Computed values

tetragonal SrMn2AsP (I4mm, no. 107), T/K = 600 by r2SCAN meta-GGA -> wavenumber below which modes carry 50% of the heat in a polycrystal with 100 nm grains 66 1/cm, wavenumber below which modes carry 90% of the heat in a polycrystal with 100 nm grains 173 1/cm
tetragonal Ga2Se3 (I41md, no. 109), T/K = 300 by r2SCAN+rVV10 -> median phonon MFP for thermal transport 86 nm, median vg (heat carriers) 1.8 km/s, thermal-conductivity-weighted median phonon lifetime 46 ps